First-principles data

- AsInSeZn [Pmn2₁], plane: (1 0 0), donors: 5, acceptors: 5, bias: 0.3, permittivity: 19.1: Kwant, on bands from HSE06 with spin-orbit coupling (remark: with a chosen permittivity of 19.1) tunneling current density at 0.3 V reverse bias 5.22 log₁₀ of A/cm², tunnelling resistance at zero bias -5.1 log₁₀ of Ω cm², forward-bias peak tunneling current 3.5 log₁₀ of A/cm²
- Ge₂In₆O₉Pt [Fm3̄m], donors: 40, acceptors: 10, bias: 0.3, permittivity: 13.4: Kwant, on bands from HSE06 with spin-orbit coupling (remark: with a chosen permittivity of 13.4) tunneling current density at 0.3 V reverse bias -0.5 log₁₀ of A/cm², tunnelling resistance at zero bias 4 log₁₀ of Ω cm², forward-bias peak tunneling current -6 log₁₀ of A/cm²
- Mg₂SSe [P4̄m2], donors: 5, acceptors: 5, bias: 0.3, share: 32: Kwant, on bands from HSE06's form (at 32% exact exchange) with spin-orbit coupling tunneling current density at 0.3 V reverse bias -5.05 log₁₀ of A/cm²
- BiS₆Sb₃ [P2₁/m], donors: 5, acceptors: 5, bias: 0.3: Kwant, on bands from HSE06 with spin-orbit coupling tunneling current density at 0.3 V reverse bias -1.35 log₁₀ of A/cm², tunnelling resistance at zero bias 3.8 log₁₀ of Ω cm²
- GeInSe₃ [P3̄1m], plane: (1 0 0), donors: 10, acceptors: 10, bias: 0.3, permittivity: 4.25: Kwant, on bands from HSE06 with spin-orbit coupling (remark: for an indirect gap, without phonons, with a chosen permittivity of 4.25) tunneling current density at 0.3 V reverse bias 4.7 log₁₀ of A/cm², tunnelling resistance at zero bias -1.3 log₁₀ of Ω cm², forward-bias peak tunneling current -0.6 log₁₀ of A/cm²
- zinc beryllium telluride (ZnBe₂Te₃) [Cc]: Kwant, on bands from HSE06 with spin-orbit coupling (remark: for an indirect gap, without phonons) tunneling current density at 0.3 V reverse bias -3.61 log₁₀ of A/cm²
- inverse spinel zinc orthostannate [Imma], plane: (1 0 0), donors: 5, acceptors: 5, bias: 0.3, permittivity: 2.8: Kwant, on bands from HSE06 with spin-orbit coupling (remark: with a chosen permittivity of 2.8) tunneling current density at 0.3 V reverse bias -0.4 log₁₀ of A/cm², tunnelling resistance at zero bias 2.4 log₁₀ of Ω cm², forward-bias peak tunneling current -4.5 log₁₀ of A/cm²
- CuO₂Rb₅S [P4/mmm], plane: (1 0 0), donors: 10, acceptors: 10, bias: 0.3, share: 20: Kwant, on bands from HSE06's form (at 20% exact exchange) with spin-orbit coupling tunneling current density at 0.3 V reverse bias -2.1 log₁₀ of A/cm²
- cesium copper selenide (CsCu₅Se₃) [Pmma], plane: (0 1 0), donors: 4.5, acceptors: 4.5, bias: 0.3, permittivity: 10.8: Kwant, on bands from HSE06 with spin-orbit coupling (remark: with a chosen permittivity of 10.8) tunneling current density at 0.3 V reverse bias 4.2 log₁₀ of A/cm², tunnelling resistance at zero bias -2.8 log₁₀ of Ω cm², forward-bias peak tunneling current 0.51 log₁₀ of A/cm²